Calculated properties

With RPBE, we obtain for fluorite-type CoSi2 (Fm-3m, #225) ((001)-plane biaxial strain: +1%) a near-Fermi-level density of states (DOS, window half-width ≈ 0.2 eV) of 0.369 states/eV per atom, an average vF of 7.050 10⁵ m/s, a strain energy per atom of 1.600 meV per atom and an average in-plane normal stress (+ tensile, − compressive) of 1.973 GPa.
Calculations on HfS8Sn2Ti (C2/m, #12) with PET-MAD-S 1.6 (machine-learned potential) yield a mean atomic volume of 22.7 Å^3/atom.
With MACE-MPA-0 (machine-learned potential), we obtain for CuPtTi2 (P4mm, #99) a mean atomic volume of 15.1 Å^3/atom.
With optB88-vdW, we obtain for Ge2HfLi2Sr (P-62m, #189) (uniaxial strain ε = -2.4% along [11-20]) a calculated electronic band gap of 0.00 eV.
Calculations on Cd4SeTe3 (P3m1, #156) ((0001)-plane biaxial strain: +2%) with r2SCAN yield a hole eff. mass (directional harmonic avg.) of 0.237 m0, a strain energy per atom of 5.339 meV per atom and an average in-plane normal stress (+ tensile, − compressive) of 1.390 GPa.
Calculations on Au3Ag3In2Sn (P3m1) with LDA yield a formation energy of -0.01 eV atom⁻¹.
With r2SCAN, we obtain for InAl2N3 (P3m1) (on the lattice of GaAl2N3) a total (electronic + ionic) dielectric constant of 8.3.
With PW91, we obtain for AlIn2N8Sc5 (P3m1, #156) a hole eff. mass (directional harmonic avg.) of 0.970 m0.
With PBEsol, we obtain for a freestanding sheet of CIY (in-plane εxx = εyy = +1.2%) a vacuum work function of 4.59 eV.
Calculations on Co2Ni3Cu3 (P4mm) with SevenNet-0 (machine-learned potential) yield an elastic stiffness coefficient c44 of 64.98 GPa, a Voigt-Reuss-Hill Poisson ratio ν_VRH of 0.371, a speed of sound (longitudinal, polycrystalline) of 5.203 km s⁻¹, a polycrystalline shear wave velocity of 2.353 km s⁻¹ and an elastic-constant Debye temperature TD of 353.6 K.
Calculations on YScIn2N4 (Cm) (+3% shear strain between [001] and [010]) with PBEsol yield a strain energy per atom of 3.760 meV per atom and a τ_shear of 3.180 GPa.
With PBEsol, we obtain for CuPdSn2 (Pnnm, #58) a volumetric mass density of 8.886 g/cm³, an average nearest-neighbor distance of 2.654 Å, a lattice parameter a of 5.261 Å, a unit cell dimension b of 7.049 Å, a lattice constant c of 4.106 Å and a ⟨d⟩ from the Pd site to its 8 NNs of 2.689 Å.
With PBEsol, we obtain for O8PVY2 (I-4m2, #119) a mean atomic volume of 12.5 Å^3/atom.
With PBE, we obtain for CoPdRuSi6 (I4mm, #107) ((110)-plane biaxial strain: +3.6%) a near-Fermi-level density of states (DOS, window half-width ≈ 0.2 eV) of 0.425 states/eV per atom, a strain energy per atom of 18.25 meV per atom and an average in-plane normal stress (+ tensile, − compressive) of 5.938 GPa.
With WC, we obtain for Ag2Al2Co (R-3m, #166) (FM) a near-Fermi-level density of states (DOS, window half-width ≈ 0.4 eV) of 0.535 states/eV per atom, a spin polarisation near the Fermi level of -18.16 % and a maximum site-projected spin moment of 0.539 μ_B.
Calculations on Hf2N3Nb (P-3m1, #164) (lattice parameters set to Hf2ZrN3 values) with PBEsol yield a near-Fermi-level density of states (DOS, window half-width ≈ 0.2 eV) of 0.340 states/eV per atom.